| formula | case | method | remark | average defect-induced change in the initial-state O 1s binding energy of the same atoms [eV] |
|---|---|---|---|---|
| glassy InGaZnO4 | 12 O atoms (those within 4 Å of the defect) at an O vacancy holding one H (charge -1; as H on metal; the missing O was bonded to 2 In, 1 Ga and 1 Zn; nearest metals In at 2.1 Å, Ga at 2.1 Å, Zn at 2.2 Å, In at 2.3 Å and Zn at 3.3 Å) | DFT (r2SCAN) | not checked against measurements; a learned potential made the glass; it may ionize in a larger cell; metals trap two of the electrons, and in HSE06 such forms are almost never as stable as charge +1; without the cell's charged background, about 0.2 eV higher per unit of positive charge | -0.06 |